Simulation summary

compound, system, method, remark, result
dissociation of adsorbed AlHBr2 into adsorbed AlHBr and Br on Mo(110), -, rev-vdW-DF2, this method missed its lab check; the saddle is mainly another motion than the bond's breaking, "forward barrier Ea,fwd, referenced to the adsorbed reactant 0.03 eV; apparent activation energy relative to the gas-phase reactant -2.89 eV"
elementary step BH2OC(CH3)(CHC(CH3)(O))(ads) → acac(ads) + BH2(ads) on the Rh(111) surface, acac: acetylacetonate, r²SCAN+rVV10//rev-vdW-DF2, the same calculation in rev-vdW-DF2 missed its lab check; the slab's lower magnetic state isn't used, "forward barrier Ea,fwd, referenced to the adsorbed reactant 0.59 eV; apparent activation energy relative to the gas-phase reactant -1.86 eV"
Zn(acac)* → Zn* + acac* on the Ru(0001) surface, acac: acetylacetonate, r²SCAN+rVV10//rev-vdW-DF2, the same calculation in rev-vdW-DF2 missed its lab check; the saddle has no imaginary mode on a rigid slab, "forward barrier Ea,fwd, referenced to the adsorbed reactant 0.39 eV"
the reaction SiH2Cl* → SiH2* + Cl* on Si-terminated C54-TiSi2(111), -, r²SCAN+rVV10//rev-vdW-DF2, the same calculation in rev-vdW-DF2 missed its lab check, "forward barrier Ea,fwd, referenced to the adsorbed reactant 0.17 eV"
the reaction Ir(cod)(Cp)* → Ir(Cp)* + cod* on Ir(111), "cod: 1,5-cyclooctadiene", rev-vdW-DF2, this method missed its lab check; DFT didn't follow the whole path, "forward barrier Ea,fwd, referenced to the adsorbed reactant 1.73 eV; apparent activation energy relative to the gas-phase reactant 0.51 eV"
the reaction Si3H8* → SiH3SiHSiH3* + H* on Si-terminated NiSi2(111), -, RPBE//rev-vdW-DF2, "the reactant is unbound in this method, so this means little", "forward barrier Ea,fwd, referenced to the adsorbed reactant 0.60 eV"
H loss from Ta(NH3)F4* to give Ta(NH2)F4* and H* on the N-terminated (10-11) facet of epsilon-TaN, -, r²SCAN+rVV10//rev-vdW-DF2, the same calculation in rev-vdW-DF2 missed its lab check, "forward barrier Ea,fwd, referenced to the adsorbed reactant 1.22 eV"
surface step AlH(N(CH3)2)* → AlH* + N(CH3)2* on the Al/Co-terminated CoAl(110) surface, -, RPBE//rev-vdW-DF2, -, "forward barrier Ea,fwd, referenced to the adsorbed reactant 1.71 eV"
surface decomposition of C2H5* to C2H4* + H* on the Si termination of CoSi2(111), -, r²SCAN+rVV10//rev-vdW-DF2, "the same calculation in rev-vdW-DF2 missed its lab check; the barrier may be too low, as DFT didn't follow the whole path", "forward barrier Ea,fwd, referenced to the adsorbed reactant 1.19 eV"
reaction iPr-amd* → CH3CH(CH2)NC(CH3)NCH(CH3)CH3* + H* on Al/Ni-terminated NiAl(110), "iPr-amd: N,N'-diisopropylacetamidinate", rev-vdW-DF2, this method missed its lab check, "forward barrier Ea,fwd, referenced to the adsorbed reactant 1.20 eV"
Al(CH3)F2* → AlF2* + CH3* on Al-terminated Al3Ti(110), -, rev-vdW-DF2, this method missed its lab check; the top lies below the separated reactants or products, "forward barrier Ea,fwd, referenced to the adsorbed reactant 0.51 eV; apparent activation energy relative to the gas-phase reactant -1.34 eV"